First-principles data

Calculations on atomic oxygen occupying a subsurface interstice of the stepped Ir(211) facet (weakest-bound O at 15.1 atoms/nm² (11/cell), most stable site at 2.15–4.3 Å depth, others still adsorbed) with r²SCAN+rVV10 on rescaled rev-vdW-DF2 geometries (remark: the same calculation in rev-vdW-DF2 missed its lab check on pure metals) yield an energy relative to O on the surface of 2.03 eV.